First-principles data

* amorphous InGaZnO4 of low density (4.75 g/cm³), O atom (bonded to 2 In, 1 Ga and 1 Zn at 1.99 to 2.30 Å), defect-free, quenched sample 1: r²SCAN (remark: such values missed their lab check; a learned potential made the glass) ¹⁷O C_Q 2.72 MHz, electric field gradient asymmetry parameter 0.71